First-principles data

Calculations on the gas-phase ligand exchange Rh(cod)Cp + AlH3 → RhH(cod) + AlH2Cp (cod: 1,5-cyclooctadiene) with transition-state theory with Eckart tunneling on r2SCAN-D4//ωB97X-D3(BJ) (remark: not checked against measurements; in ωB97M-V at 300 °C it's limited by the products' separation, so only an upper bound; one step's saddle wasn't found in DFT) yield a log10(k$_{∞}$/cm³ molecule⁻¹ s⁻¹) at 100 °C of -23.6, a log10(k$_{∞}$/cm³ molecule⁻¹ s⁻¹) at 200 °C of -20.1, a log10(k$_{∞}$/cm³ molecule⁻¹ s⁻¹) at 300 °C of -17.8 and a log10(k$_{∞}$/cm³ molecule⁻¹ s⁻¹) at 400 °C of -16.1.
With transition-state theory with Eckart tunneling on r2SCAN-D4//ωB97X-D3(BJ), we obtain for the gas-phase conversion of InF$_{3}$ to In(SiH$_{3}$)F$_{2}$ via silylation by Si$_{2}$H$_{6}$ with release of SiH$_{3}$F (remark: not checked against measurements) a log10(k$_{∞}$/cm³ molecule⁻¹ s⁻¹) at 100 °C of -14.9, a log10(k$_{∞}$/cm³ molecule⁻¹ s⁻¹) at 200 °C of -14.8, a log10(k$_{∞}$/cm³ molecule⁻¹ s⁻¹) at 300 °C of -14.7 and a log10(k$_{∞}$/cm³ molecule⁻¹ s⁻¹) at 400 °C of -14.6.
Calculations on the exchange reaction MoOF$_{4}$(g) + Si$_{2}$H$_{6}$(g) → MoH(O)F$_{3}$(g) + SiH$_{3}$SiH$_{2}$F(g) with transition-state theory with Eckart tunneling on CCSD(T)//ωB97X-D3(BJ) (ωB97X-V for some structures) (remark: not checked against measurements; its basis overbinds saddles with such heavy atoms, so the barrier is probably too low) yield a log10(k$_{∞}$/cm³ molecule⁻¹ s⁻¹) at 100 °C of -24.6, a log10(k$_{∞}$/cm³ molecule⁻¹ s⁻¹) at 200 °C of -22.4, a log10(k$_{∞}$/cm³ molecule⁻¹ s⁻¹) at 300 °C of -20.9 and a log10(k$_{∞}$/cm³ molecule⁻¹ s⁻¹) at 400 °C of -19.8.
With transition-state theory with Eckart tunneling on PW6B95-D3(BJ)//ωB97X-D3(BJ), we obtain for RuCl4 + H2 → RuH2Cl4 (gas phase, oxidative addition) (remark: the same calculation in ωB97M-V missed its lab check on rates; a ground state's spin is unsure; spin-contaminated; part of the path wasn't followed, so the barrier may be higher; a far lower saddle may exist; may be far slower at low pressure) a log10(k$_{∞}$/cm³ molecule⁻¹ s⁻¹) at 100 °C of -27.1, a log10(k$_{∞}$/cm³ molecule⁻¹ s⁻¹) at 200 °C of -23.7, a log10(k$_{∞}$/cm³ molecule⁻¹ s⁻¹) at 300 °C of -21.5 and a log10(k$_{∞}$/cm³ molecule⁻¹ s⁻¹) at 400 °C of -20.0.
Calculations on the exchange reaction MoF$_{6}$(g) + AlH$_{3}$(g) → MoHF$_{5}$(g) + AlH$_{2}$F(g) with transition-state theory with Eckart tunneling on r2SCAN-D4//ωB97X-D3(BJ) (remark: not checked against measurements; overstated, as the saddle lies below the reactants) yield a log10(k$_{∞}$/cm³ molecule⁻¹ s⁻¹) at 100 °C of -11.0, a log10(k$_{∞}$/cm³ molecule⁻¹ s⁻¹) at 200 °C of -11.3, a log10(k$_{∞}$/cm³ molecule⁻¹ s⁻¹) at 300 °C of -11.4 and a log10(k$_{∞}$/cm³ molecule⁻¹ s⁻¹) at 400 °C of -11.5.
With transition-state theory with Eckart tunneling on PW6B95-D3(BJ)//ωB97X-D3(BJ), we obtain for the vapor-phase reaction between Ni(dmap)2 and a free H atom that yields Ni(CH$_{3}$N(CH$_{2}$)CH$_{2}$CH(CH$_{3}$)O)(dmap) and H$_{2}$ (dmap: 1-dimethylamino-2-propoxide) (remark: not checked against measurements; spin-contaminated) a log10(k$_{∞}$/cm³ molecule⁻¹ s⁻¹) at 100 °C of -13.2, a log10(k$_{∞}$/cm³ molecule⁻¹ s⁻¹) at 200 °C of -12.7, a log10(k$_{∞}$/cm³ molecule⁻¹ s⁻¹) at 300 °C of -12.3 and a log10(k$_{∞}$/cm³ molecule⁻¹ s⁻¹) at 400 °C of -12.0.
With transition-state theory with Eckart tunneling on ωB97M-V//ωB97X-D3(BJ), we obtain for the gas-phase abstraction Ir(acac)(CO)2 + Cl → Ir(CH3C(O)CHC(CH2)O)(CO)2 + HCl (acac: acetylacetonate) (remark: not checked against measurements; the pair may be trapped as a complex) a log10(k$_{∞}$/cm³ molecule⁻¹ s⁻¹) at 100 °C of -11.4, a log10(k$_{∞}$/cm³ molecule⁻¹ s⁻¹) at 200 °C of -11.4, a log10(k$_{∞}$/cm³ molecule⁻¹ s⁻¹) at 300 °C of -11.4 and a log10(k$_{∞}$/cm³ molecule⁻¹ s⁻¹) at 400 °C of -11.4.
With transition-state theory with Eckart tunneling on CCSD(T)//ωB97X-D3(BJ), we obtain for the gas-phase conversion of SiBr$_{4}$ to SiBr$_{3}$Cl via protonolysis by HCl with release of HBr (remark: the same calculation in ωB97M-V missed its lab check on rates; its basis overbinds saddles with such heavy atoms, so the barrier is probably too low) a log10(k$_{∞}$/cm³ molecule⁻¹ s⁻¹) at 100 °C of -37.3, a log10(k$_{∞}$/cm³ molecule⁻¹ s⁻¹) at 200 °C of -32.1, a log10(k$_{∞}$/cm³ molecule⁻¹ s⁻¹) at 300 °C of -28.6 and a log10(k$_{∞}$/cm³ molecule⁻¹ s⁻¹) at 400 °C of -26.2.
With transition-state theory with Eckart tunneling on CCSD(T)//ωB97X-D3(BJ), we obtain for the gas-phase conversion of IrF$_{6}$ to IrF$_{5}$I via protonolysis by HI with release of HF (remark: the same calculation in ωB97M-V missed its lab check on rates; overstated, as the saddle lies below the reactants; strong spin-orbit coupling is left out; its basis overbinds saddles with such heavy atoms, so the barrier is probably too low) a log10(k$_{∞}$/cm³ molecule⁻¹ s⁻¹) at 100 °C of -15.4, a log10(k$_{∞}$/cm³ molecule⁻¹ s⁻¹) at 200 °C of -14.6, a log10(k$_{∞}$/cm³ molecule⁻¹ s⁻¹) at 300 °C of -14.0 and a log10(k$_{∞}$/cm³ molecule⁻¹ s⁻¹) at 400 °C of -13.5.
With transition-state theory with Eckart tunneling on PW6B95-D3(BJ)//ωB97X-D3(BJ), we obtain for the gas-phase reaction Si(OCH3)3(CH2CH2CH3) + C6H5OH → Si(OCH3)2(OC6H5)(CH2CH2CH3) + CH3OH (second reactant: a molecular model of a phenolic hydroxyl; surface modeled: an oxidised carbon mask, or a resist) (remark: not checked against measurements) a log10(k$_{∞}$/cm³ molecule⁻¹ s⁻¹) at 100 °C of -29.3, a log10(k$_{∞}$/cm³ molecule⁻¹ s⁻¹) at 200 °C of -26.7, a log10(k$_{∞}$/cm³ molecule⁻¹ s⁻¹) at 300 °C of -24.9 and a log10(k$_{∞}$/cm³ molecule⁻¹ s⁻¹) at 400 °C of -23.7.
With transition-state theory with Eckart tunneling on PW6B95-D3(BJ)//ωB97X-D3(BJ), we obtain for the gas-phase protolysis WH2Cp2 + HCl → WH2CpCl + CpH (remark: the same calculation in ωB97M-V missed its lab check on rates; a far lower saddle may exist) a log10(k$_{∞}$/cm³ molecule⁻¹ s⁻¹) at 100 °C of -27.8, a log10(k$_{∞}$/cm³ molecule⁻¹ s⁻¹) at 200 °C of -24.7, a log10(k$_{∞}$/cm³ molecule⁻¹ s⁻¹) at 300 °C of -22.7 and a log10(k$_{∞}$/cm³ molecule⁻¹ s⁻¹) at 400 °C of -21.2.
With transition-state theory with Eckart tunneling on PBE0-D3(BJ)//ωB97X-D3(BJ), we obtain for the gas-phase protolysis Rh(EtCp)(CO)2 + HI → RhI(CO)2 + EtCpH (EtCpH: 1-ethylcyclopentadiene) (remark: the same calculation in ωB97M-V missed its lab check on rates) a log10(k$_{∞}$/cm³ molecule⁻¹ s⁻¹) at 100 °C of -22.1, a log10(k$_{∞}$/cm³ molecule⁻¹ s⁻¹) at 200 °C of -20.3, a log10(k$_{∞}$/cm³ molecule⁻¹ s⁻¹) at 300 °C of -19.2 and a log10(k$_{∞}$/cm³ molecule⁻¹ s⁻¹) at 400 °C of -18.3.
With transition-state theory with Eckart tunneling on ωB97M-V//ωB97X-D3(BJ), we obtain for the gas-phase oxidative addition Ru(chd)(CO)2 + CH4 → RuH(CH3)(chd)(CO)2 (chd: 1,3-cyclohexadiene) (remark: this method missed its lab check on rates; may be far slower at low pressure) a log10(k$_{∞}$/cm³ molecule⁻¹ s⁻¹) at 100 °C of -21.8, a log10(k$_{∞}$/cm³ molecule⁻¹ s⁻¹) at 200 °C of -20.0, a log10(k$_{∞}$/cm³ molecule⁻¹ s⁻¹) at 300 °C of -18.7 and a log10(k$_{∞}$/cm³ molecule⁻¹ s⁻¹) at 400 °C of -17.9.
Calculations on the abstraction MoI$_{4}$(g) + H(g) → MoI$_{3}$(g) + HI(g) with transition-state theory with Eckart tunneling on r2SCAN-D4//ωB97X-D3(BJ) (remark: not checked against measurements; in ωB97M-V at 300 °C it's limited by collisions, so only an upper bound; a lower saddle may exist; overstated, as the saddle lies below the reactants) yield a log10(k$_{∞}$/cm³ molecule⁻¹ s⁻¹) at 100 °C of -8.7, a log10(k$_{∞}$/cm³ molecule⁻¹ s⁻¹) at 200 °C of -8.6, a log10(k$_{∞}$/cm³ molecule⁻¹ s⁻¹) at 300 °C of -8.6 and a log10(k$_{∞}$/cm³ molecule⁻¹ s⁻¹) at 400 °C of -8.5.
Calculations on the exchange reaction MoF$_{6}$(g) + Al(CH$_{3}$)$_{3}$(g) → Mo(CH$_{3}$)F$_{5}$(g) + Al(CH$_{3}$)$_{2}$F(g) with transition-state theory with Eckart tunneling on PBE0-D3(BJ)//ωB97X-D3(BJ) (remark: not checked against measurements) yield a log10(k$_{∞}$/cm³ molecule⁻¹ s⁻¹) at 100 °C of -15.2, a log10(k$_{∞}$/cm³ molecule⁻¹ s⁻¹) at 200 °C of -15.0, a log10(k$_{∞}$/cm³ molecule⁻¹ s⁻¹) at 300 °C of -14.8 and a log10(k$_{∞}$/cm³ molecule⁻¹ s⁻¹) at 400 °C of -14.7.
Calculations on the gas-phase conversion of SiCl(CH$_{3}$)$_{3}$ to CH$_{3}$SiCl(CH$_{3}$)SiH$_{3}$ via silylation by SiH$_{4}$ with release of CH$_{4}$ with transition-state theory with Eckart tunneling on PW6B95-D3(BJ)//ωB97X-D3(BJ) (remark: not checked against measurements) yield a log10(k$_{∞}$/cm³ molecule⁻¹ s⁻¹) at 100 °C of -54.8, a log10(k$_{∞}$/cm³ molecule⁻¹ s⁻¹) at 200 °C of -46.2, a log10(k$_{∞}$/cm³ molecule⁻¹ s⁻¹) at 300 °C of -40.4 and a log10(k$_{∞}$/cm³ molecule⁻¹ s⁻¹) at 400 °C of -36.3.
With transition-state theory with Eckart tunneling on r2SCAN-D4//ωB97X-D3(BJ), we obtain for the gas-phase ligand exchange Ir(acac)(CO)2 + AlH3 → IrH(CO)2 + AlH2(acac) (acac: acetylacetonate) (remark: not checked against measurements; in ωB97M-V at 300 °C it's limited by collisions, so only an upper bound; part of the path wasn't followed, so the barrier may be higher; overstated, as the saddle lies below the reactants) a log10(k$_{∞}$/cm³ molecule⁻¹ s⁻¹) at 100 °C of -9.4, a log10(k$_{∞}$/cm³ molecule⁻¹ s⁻¹) at 200 °C of -9.3, a log10(k$_{∞}$/cm³ molecule⁻¹ s⁻¹) at 300 °C of -9.4 and a log10(k$_{∞}$/cm³ molecule⁻¹ s⁻¹) at 400 °C of -9.7.
Calculations on the gas-phase conversion of SiH(CH$_{3}$)$_{3}$ to CH$_{3}$SiH(CH$_{3}$)SiH$_{3}$ via silylation by SiH$_{4}$ with release of CH$_{4}$ with transition-state theory with Eckart tunneling on ωB97M-V//ωB97X-D3(BJ) (remark: not checked against measurements) yield a log10(k$_{∞}$/cm³ molecule⁻¹ s⁻¹) at 100 °C of -57.3, a log10(k$_{∞}$/cm³ molecule⁻¹ s⁻¹) at 200 °C of -47.9, a log10(k$_{∞}$/cm³ molecule⁻¹ s⁻¹) at 300 °C of -41.7 and a log10(k$_{∞}$/cm³ molecule⁻¹ s⁻¹) at 400 °C of -37.3.
With transition-state theory with Eckart tunneling on ωB97M-V//ωB97X-D3(BJ), we obtain for the gas-phase reaction NH3 + SiF(OSiH3)3 → HF + Si(NH2)(OSiH3)3 (second reactant: a molecular model of a fluoride; surface modeled: silica) (remark: not checked against measurements) a log10(k$_{∞}$/cm³ molecule⁻¹ s⁻¹) at 100 °C of -27.2, a log10(k$_{∞}$/cm³ molecule⁻¹ s⁻¹) at 200 °C of -24.4, a log10(k$_{∞}$/cm³ molecule⁻¹ s⁻¹) at 300 °C of -22.5 and a log10(k$_{∞}$/cm³ molecule⁻¹ s⁻¹) at 400 °C of -21.2.
Calculations on the exchange reaction WF$_{6}$(g) + Si$_{2}$H$_{6}$(g) → WHF$_{5}$(g) + SiH$_{3}$SiH$_{2}$F(g) with transition-state theory with Eckart tunneling on CCSD(T)//ωB97X-D3(BJ) (remark: not checked against measurements; its basis overbinds saddles with such heavy atoms, so the barrier is probably too low) yield a log10(k$_{∞}$/cm³ molecule⁻¹ s⁻¹) at 100 °C of -29.5, a log10(k$_{∞}$/cm³ molecule⁻¹ s⁻¹) at 200 °C of -26.2, a log10(k$_{∞}$/cm³ molecule⁻¹ s⁻¹) at 300 °C of -24.1 and a log10(k$_{∞}$/cm³ molecule⁻¹ s⁻¹) at 400 °C of -22.5.
Calculations on the gas-phase reaction Al(CH3CH(CH3)O)(CH3)2 + cyclo[CH2SiH2CH2SiH2] → Al(CH2SiH2CH2SiH2OCH(CH3)2)(CH3)2 (second reactant: a molecular model of a carbosilane ring of two Si; surface modeled: a low-k organosilicate) with transition-state theory with Eckart tunneling on ωB97M-V//ωB97X-D3(BJ) (remark: not checked against measurements; another of the model's groups binds in the highest saddle, which may lie too low; overstated, as the saddle lies below the reactants) yield a log10(k$_{∞}$/cm³ molecule⁻¹ s⁻¹) at 100 °C of -16.2, a log10(k$_{∞}$/cm³ molecule⁻¹ s⁻¹) at 200 °C of -16.2, a log10(k$_{∞}$/cm³ molecule⁻¹ s⁻¹) at 300 °C of -16.2 and a log10(k$_{∞}$/cm³ molecule⁻¹ s⁻¹) at 400 °C of -16.2.
With transition-state theory with Eckart tunneling on r2SCAN-D4//ωB97X-D3(BJ), we obtain for the gas-phase reaction C6H5NH2 + SiH(NH2)3 → H2 + Si(NH2)3(NHC6H5) (second reactant: a molecular model of a hydride on nitride; surface modeled: silicon nitride) (remark: not checked against measurements) a log10(k$_{∞}$/cm³ molecule⁻¹ s⁻¹) at 100 °C of -33.4, a log10(k$_{∞}$/cm³ molecule⁻¹ s⁻¹) at 200 °C of -29.9, a log10(k$_{∞}$/cm³ molecule⁻¹ s⁻¹) at 300 °C of -27.5 and a log10(k$_{∞}$/cm³ molecule⁻¹ s⁻¹) at 400 °C of -25.8.
Calculations on the gas-phase conversion of MoOCl$_{4}$ to MoO(SiH$_{3}$)Cl$_{3}$ via silylation by SiH$_{4}$ with release of HCl with transition-state theory with Eckart tunneling on CCSD(T)//ωB97X-D3(BJ) (ωB97X-V for some structures) (remark: not checked against measurements; its basis overbinds saddles with such heavy atoms, so the barrier is probably too low) yield a log10(k$_{∞}$/cm³ molecule⁻¹ s⁻¹) at 100 °C of -29.1, a log10(k$_{∞}$/cm³ molecule⁻¹ s⁻¹) at 200 °C of -25.7, a log10(k$_{∞}$/cm³ molecule⁻¹ s⁻¹) at 300 °C of -23.4 and a log10(k$_{∞}$/cm³ molecule⁻¹ s⁻¹) at 400 °C of -21.7.
With transition-state theory with Eckart tunneling on r2SCAN-D4//ωB97X-D3(BJ), we obtain for the gas-phase conversion of WOCl$_{4}$ to WOCl$_{3}$I via protonolysis by HI with release of HCl (remark: the same calculation in ωB97M-V missed its lab check on rates) a log10(k$_{∞}$/cm³ molecule⁻¹ s⁻¹) at 100 °C of -19.2, a log10(k$_{∞}$/cm³ molecule⁻¹ s⁻¹) at 200 °C of -18.0, a log10(k$_{∞}$/cm³ molecule⁻¹ s⁻¹) at 300 °C of -17.1 and a log10(k$_{∞}$/cm³ molecule⁻¹ s⁻¹) at 400 °C of -16.5.